SrBiF5 (strontium bismuth fluoride) (C2/c, no. 15)
functional: SOGGA
electron effective mass: 1.35 m_e

NbWO4 (niobium tungsten oxide) (P2/m, no. 10)
functional: BEEF-vdW
enthalpy of formation: -1.9 eV/atom

LaAlTe2 (Pm)
functional: r²SCAN
volume per atom: 30 Å³ per atom

Al4PAs2Sb (P-4m2, no. 115)
functional: optB88-vdW
calculated minimum direct band gap: 1.141 eV

CaZnGa intermetallic (P6_3/mmc, no. 194)
functional: GGA-PBEsol
electronic DOS in a window of about ±0.2 eV centered on the Fermi energy: 0.414 states/eV per atom
polycrystalline shear modulus in the Voigt-Reuss-Hill approximation: 40.53 GPa
E_Hill: 96.07 GPa
elastic stiffness constant C11: 139.3 GPa
elastic stiffness constant C12: 25.97 GPa
elastic stiffness constant C13: 29.59 GPa

Ti5Cu3 intermetallic (Im-3m, no. 229)
functional: PET-OMAD-S (machine-learned potential)
enthalpy of formation: 0.0 eV/atom

Hf3TiO8 (C2/m)
functional: r²SCAN
lowest zone-centre optic mode frequency (negative when imaginary): 74.09 cm-1

WTiSiGe3 (Amm2)
functional: PET-OMAD-S (machine-learned potential)
polycrystalline shear modulus in the Voigt-Reuss-Hill approximation: 100.6 GPa
E_Hill: 247.7 GPa
Hill-averaged Poisson ratio: 0.231
isotropic aggregate V_P: 5.673 km s⁻¹
transverse sound velocity v_t of the polycrystalline aggregate: 3.356 km s⁻¹
elastic Debye temperature θ_D: 450.8 K

Hf3Fe2Ni intermetallic (P4/mmm, no. 123), [100] axis strained by +3%, remaining dimensions unchanged
functional: OFR2
electronic DOS in a window of about ±0.2 eV centered on the Fermi energy: 0.840 states/eV per atom
stress along the uniaxial loading direction (positive for tension): 8.636 GPa

RuNiCu (I4mm)
functional: optB88-vdW
volume per atom: 12 Å³ per atom

YMn2O6 (yttrium manganese oxide) (P-31m, no. 162)
functional: r²SCAN
net spin moment: 0.6 μB per atom

Ba2PtO4 (Cmmm)
functional: GGA-PBEsol
elastic Debye temperature θ_D: 284.8 K

WTiSi2C4 (P3m1, no. 156)
functional: HSEsol
calculated bandgap energy: 0.0 eV

Ga3B2P5 (R3m)
functional: GGA-PBEsol
calculated minimum direct band gap: 0.634 eV

YHfB4 (yttrium hafnium boride) (P6/mmm, no. 191), 1/1 superlattice
functional: HSE06
calculated bandgap energy: 0.0 eV

Ni3Sn4 intermetallic (C2/m, no. 12), external pressure of 5 GPa
functional: LDA
electronic DOS in a window of about ±0.2 eV centered on the Fermi energy: 0.380 states/eV per atom

MgCN2 (R-3m)
functional: HSE06+BSE
electron–hole binding energy of the lowest direct excitonic state: 1.522 eV
index of refraction n at a wavelength of 589 nm accounting for electron-hole attraction: 1.926

MgZn5O6 (magnesium zinc oxide) (P-3m1, no. 164)
functional: r²SCAN+D4
volume per atom: 10 Å³ per atom

Ga7P2Bi2Sb3 (R3m)
functional: r²SCAN+D3(BJ)-ATM
enthalpy of formation: -0.2 eV/atom

TaTi3Ge2 (tantalum titanium germanide) (I4mm, no. 107)
functional: HSE06
volume per atom: 16 Å³ per atom

ScTaO4 (C2/c), -2.4% biaxial strain in the (001) plane
functional: r²SCAN+D3(BJ)
calculated minimum direct band gap: 4.438 eV

MgZn2S3 (magnesium zinc sulfide) (P3m1, no. 156), external pressure of 2 GPa
functional: HSE06
calculated minimum direct band gap: 3.684 eV

In2GaBSbP3 (Pmm2, no. 25)
functional: r²SCAN-L
electron effective mass: 0.10 m_e

InAl3Sb2As2 (Cm), +1.6% biaxial strain in the (010) plane
functional: PET-MAD-S 1.6+D3(BJ) (machine-learned potential)
energy difference ΔE with respect to the unstrained lattice: 4.900 meV per atom
average in-plane stress (tensile positive): 1.788 GPa

MgGaAlSe2Te2 (C2, no. 5)
functional: r²SCAN
cell parameter a: 8.390 angstrom
b: 11.19 angstrom
lattice parameter c: 5.948 angstrom
density: 4.350 g/cm^3
mean distance to the closest neighbouring atom: 2.503 angstrom
β angle of the conventional unit cell: 133.1 °

ScGa2AlN4 (P2/m)
functional: AM05
calculated minimum direct band gap: 2.074 eV

Pb4Se2STe (Cm, no. 8), [001] axis strained by +2%, remaining dimensions unchanged
functional: PET-MAD-S 1.6 (machine-learned potential)
lowest zone-centre optic mode frequency (negative when imaginary): 21.82 cm-1

Ti2NiAl9 intermetallic (P-1, no. 2)
functional: HSE06
remark: doubtful: the cell and its end members may not have kept one structure
excess enthalpy over a mechanical mixture of C2/m NiAl3 and C2/m TiAl3: 104.0 meV per atom

ordered GaTe0.5S0.5 (P-3m1, no. 164), sheared by +6.75% between the [1-100] and [0001] axes
functional: HSEsol
calculated bandgap energy: 1.4 eV

CaLa2Cu intermetallic (P4mm, no. 99)
functional: r²SCAN
electronic DOS in a window of about ±0.2 eV centered on the Fermi energy: 1.119 states/eV per atom
mean carrier speed at the Fermi energy: 2.833 10⁵ m/s
Drude ħω_p (rms average over x, y and z): 3.197 eV
in-plane Drude plasma frequency: 3.371 eV
c-axis Drude plasma frequency: 2.818 eV
product of resistivity and electron mean free path, averaged over directions: 19.16 10⁻¹⁶ Ω m²

WRh2Cu intermetallic (I4/mmm, no. 139)
functional: HSE06
volume per atom: 14 Å³ per atom

InGa2P2As (I-4m2, no. 119)
functional: r²SCAN
volume per atom: 23 Å³ per atom